First-principles data

Formula & System & Theory & Remark & Quadrupole coupling C_Q of ⁷¹Ga [MHz] \\
\hline
amorphous InGaZnO4 (cooled at 270 K/ps) & Ga atom (bonded to 5 O at 1.85 to 2.03 Å) (the higher in coupling of 2 such), defect-free, quenched sample 3 & HSE06 on r2SCAN geometries & such values missed their lab check; a learned potential made the glass; the sign means little, as η is near 1 & 12.1 \\